La2Mg15Ag2 (R-3m) by DFT (r2SCAN) -> permittivity at 633 nm (ε1) -14, permittivity at 633 nm (ε2) 18
Ir2TaIn (P4/mmm) by DFT (r2SCAN) -> permittivity at 633 nm (ε1) 4.7, permittivity at 633 nm (ε2) 29
Mg2Au5Ge (Cmmm) by DFT (r2SCAN) -> permittivity at 633 nm (ε1) -21, permittivity at 633 nm (ε2) 16
Er2Ni2Pb (Cmmm) by DFT (r2SCAN) -> permittivity at 633 nm (ε1) -2.2, permittivity at 633 nm (ε2) 16
Ir3Te2Se6 (R-3) by DFT (r2SCAN) -> permittivity at 633 nm (ε1) 15, permittivity at 633 nm (ε2) 12
La2RhAg (P21/m) by DFT (r2SCAN) -> permittivity at 633 nm (ε1) 1.0, permittivity at 633 nm (ε2) 19
Sr2Ni4Ga3Ge (P-4m2) by DFT (r2SCAN) -> permittivity at 633 nm (ε1) -9.9, permittivity at 633 nm (ε2) 13
MgGeP (R-3m) by DFT (r2SCAN) -> permittivity at 633 nm (ε1) 8.6, permittivity at 633 nm (ε2) 2.7
ZrRhIrIn (I-4m2) by DFT (r2SCAN) -> permittivity at 633 nm (ε1) 12, permittivity at 633 nm (ε2) 23
Ni6AlB2 (Immm) by DFT (r2SCAN) -> permittivity at 633 nm (ε1) -5.5, permittivity at 633 nm (ε2) 22
PtCu2Zn6 (P-3m1) by DFT (r2SCAN) -> permittivity at 633 nm (ε1) -14, permittivity at 633 nm (ε2) 16
ordered ScAs0.25P0.75 (Cmmm) by DFT (r2SCAN) -> permittivity at 633 nm (ε1) 8.0, permittivity at 633 nm (ε2) 14